{"compound": "Si2N2O", "space_group": "Cmc21, no. 36", "system": "hydrogen interstitial paired with phosphorus replacing silicon, charge -2, C1 symmetry", "method": "RPBE at r2SCAN's lattice", "remark": "may depend on the cell's size and k-points", "bond length H-N (at the defect) [Å]": 1.081, "distance H···O (to the nearest acceptor that the defect's H faces) [Å]": 1.625}
{"compound": "β-Si3N4", "system": "hydrogen interstitial paired with magnesium replacing silicon, charge -1, C1 symmetry", "method": "PBEsol at r2SCAN's lattice", "remark": "further local modes may be missing", "bond length H-N (at the defect) [Å]": 1.065, "distance H···N (to the nearest acceptor that the defect's H faces) [Å]": 1.694}
{"compound": "aluminum nitride AlN", "system": "nitrogen interstitial paired with a hydrogen interstitial, charge 0, C1 symmetry", "method": "HSE06 at r2SCAN's lattice", "bond length H-N (at the defect) [Å]": 1.022, "distance H···N (to the nearest acceptor that the defect's H faces) [Å]": 2.128}
{"compound": "magnesium oxide MgO", "system": "hydrogen interstitial paired with nitrogen replacing oxygen, charge 0, C3v symmetry", "method": "HSE06 at r2SCAN's lattice", "bond length H-N (at the defect) [Å]": 1.009, "distance H···O (to the nearest acceptor that the defect's H faces) [Å]": 2.223}
{"compound": "h-BN", "system": "hydrogen interstitial paired with a boron-site vacancy, at the measured lattice, charge -1, C2v symmetry", "method": "DFT-PBEsol", "bond length H-N (at the defect) [Å]": 1.039, "distance H···N (to the nearest acceptor that the defect's H faces) [Å]": 1.828}
{"compound": "gallium nitride GaN", "system": "hydrogen interstitial paired with a gallium-site vacancy, charge -2, Cs symmetry", "method": "HSE06 at r2SCAN's lattice", "bond length H-N (at the defect) [Å]": 1.030, "distance H···N (to the nearest acceptor that the defect's H faces) [Å]": 2.571}
{"compound": "zinc selenide ZnSe", "system": "hydrogen interstitial paired with nitrogen replacing selenium, charge 0, C3v symmetry", "method": "RPBE at r2SCAN's lattice", "bond length H-N (at the defect, 64-site cell, one k-point) [Å]": 1.029}
{"compound": "monoclinic HfO2", "system": "hydrogen interstitial paired with nitrogen replacing oxygen, charge +2, at a 3-fold site of O, C1 symmetry", "method": "HSE06 at r2SCAN's lattice", "bond length H-N (at the defect) [Å]": 1.018, "distance H···O (to the nearest acceptor that the defect's H faces) [Å]": 2.111}